DFT results

At the PET-OMat-S (machine-learned potential) level, GaPt6Sb (Fm-3m, no. 225) shows a ΔEf of -0.3 eV/atom.

According to HISS, Mg3PtZn2 (P4/mmm, no. 123) (in the Mg3PtAu2 lattice) has a density of states within about 0.2 eV of the Fermi energy of 0.218 states/eV per atom.

At the DFT (PBEsol) level, Co2RhNi3Mg6 (Immm) (+1% biaxial strain in the (001) plane) shows a cell volume per atom of 14 Å³ per atom.

According to DFT (PBEsol), CNRu2Ti2 (Imm2, no. 44) has a softest optical mode frequency at q = 0 (negative if unstable) of 72.06 cm⁻¹, a λe-ph of 0.986 and an electronic MFP λe (T = 300 K) of 1.765 nm.

According to r2SCAN meta-GGA, ZrHfZn (I4mm) has a cell volume per atom of 20 Å³ per atom.

At the SevenNet-0 (machine-learned potential) level, Ca4OPSb (I4mm, no. 107) shows an elastic stiffness constant C44 of 20.09 GPa, a Hill-averaged Poisson ratio of 0.293, a polycrystalline longitudinal sound velocity of 4.978 km/s, a polycrystalline transverse sound velocity of 2.692 km/s and a Debye temperature derived from elastic moduli of 308.8 K.

According to PET-OMAD-S+D3(BJ) (machine-learned potential), Br4GaI2MgTl (C2, no. 5) has a VRH shear modulus G of 6.86 GPa, an isotropic Young's modulus in the Voigt–Reuss–Hill (VRH) scheme of 18.72 GPa, a Hill-averaged Poisson ratio of 0.364, a polycrystalline longitudinal sound velocity of 2.500 km/s, a polycrystalline transverse sound velocity of 1.155 km/s and a Debye temperature derived from elastic moduli of 123.0 K.

According to r2SCAN meta-GGA, AlC2Ta (P4/mmm, no. 123) has a cell volume per atom of 10 Å³ per atom.